DFT results

PBEsol on HSE06 geometries gives the V_{Al}–Ga_{Al} complex in corundum (aluminum(III) oxide) (charge -2, spin 1/2, about C1 symmetry, nucleus: Al with 6 O at 1.86 to 1.94 Å, 1.89 Å from the atom with the most spin) a ²⁷Al nuclear quadrupole coupling constant (NQCC) of -2.74 MHz and a N↑ − N↓ in the atom's Voronoi cell of -0.003 electrons. DFT (PBEsol) gives the band of the N-H stretch of weakly hydrogen-bonded NH2 bonded to Hf and Si (one mode per cell) at the reacting site after the step N-H* + HfCl4 → N-HfCl3* + HCl on α-cristobalite SiO2(101) with a surface NH2 density of 4.9 nm⁻² (supercell cross-section 1.6 nm²) (remark: such values missed their lab check in r2SCAN+rVV10; one of several forms of this termination; the product may have lower forms) a vibrational frequency in the harmonic approximation of 3263 cm-1.